| compound | space group | functional | density of states within about 0.4 eV of the Fermi level [states/eV per atom] |
|---|---|---|---|
| In4La3I | No. 140 | WC | 0.503 |
| Zr4CN3 | No. 65 | r²SCAN | 0.281 |